DFT results

TiNiSi2 (Pmn21); MACE-MPA-0 (machine-learned potential); volume: 12.9 Å³ per atom